{"compound": "Se4SnTl2Zn", "space_group": "I-42m, tetragonal", "system": "(1 0 0) facet, thickness t = 12.0 Å", "method": "r²SCAN", "electron affinity [eV]": 4.85}
{"compound": "Ta4WMo5", "space_group": "P4/mmm", "method": "r²SCAN", "E_form [eV per atom]": -0.18}
{"compound": "Al3TiZr2", "space_group": "P63/mmc, hexagonal", "system": "V_Ti^{0}, 36-site supercell", "method": "r2SCAN+SOC", "remark": "doubtful: the average over energy may be far from the value at the Fermi level itself, and can even change the other way", "electronic density of states near the Fermi level (within about 0.4 eV) [states/eV per atom]": 0.791}
{"compound": "SiY3", "system": "(010)-oriented slab, ca. 14 Å thick", "method": "GGA-PBEsol", "electronic density of states near the Fermi level (within about 0.2 eV) [states/eV per atom]": 1.235}
{"compound": "Al3CoNi3", "space_group": "Imm2, orthorhombic", "system": "(1 0 0) facet, thickness t = 5.3 Å", "method": "r²SCAN", "electron work function [eV]": 4.30}
{"compound": "CsRbLiCdF6", "space_group": "F-43m", "method": "LDA", "calculated VBM–CBM gap [eV]": 0.00}
{"compound": "delafossite CuO2Sc", "space_group": "R-3m, rhombohedral", "method": "HSE06+BSE", "refractive index at λ = 589 nm from the Bethe–Salpeter equation": 2.439}
{"compound": "MnNa2O4Si", "space_group": "Pc, monoclinic", "system": "V_Na^{0} (site 2 of 2), 32-site supercell", "method": "DD-r2SCANH", "calculated largest Eg near the Fermi energy [eV]": 3.530, "calculated occupied-unoccupied gap [eV]": 1.516, "total magnetic moment per cell [μ_B]": 19, "highest spin magnetic moment among all atomic sites [μ_B]": 4.278}
{"compound": "Ca3In3Sn2", "space_group": "Cmcm, orthorhombic", "method": "r2SCAN+D3(BJ)", "electronic density of states near the Fermi level (within about 0.4 eV) [states/eV per atom]": 0.469}
{"compound": "As3Sr5", "space_group": "P63/mcm, hexagonal", "system": "Si_As, substituted fraction x = 1/12", "method": "r²SCAN", "substitution energy [eV]": 2.23}
{"compound": "NbSeSi", "space_group": "P4/nmm, tetragonal", "method": "rVV10", "elastic stiffness constant C33 [GPa]": 55.98, "elastic stiffness constant C44 [GPa]": 11.46, "VRH Poisson's ratio": 0.265}
{"compound": "ScSb3Se4Te2", "space_group": "Pm", "system": "sheet, 1 layer", "method": "SevenNet-0+D3(BJ) (machine-learned potential)", "E_form [eV per atom]": -0.53}